Calculated properties

| formula | system | functional | Ta-N(amino) bond length [angstrom] | Ta–O(oxido) bond length [angstrom] | smallest Ta–O bond length to a hydroxido ligand [angstrom] | longest Ta–OH bond [angstrom] |
|---|---|---|---|---|---|---|
| [TaO(C₂H₄NO₂)(OH)₄]²⁻(aq) | distorted octahedral, singlet, ligand bound by 1 amine N; ligand, in any protonation state: glycinate | B3LYP-D4/C-PCM with no outer waters | 2.502 | 1.798 | 1.989 | 2.056 |